DFT results

1. Sc2Au2ZnCu in I4/mmm: PBEsol K_0 122 GPa